Computed values

[AM05] ε-SnAg3, (100) surface plane, slab thickness = 9.5 Å: WF = 4.34 eV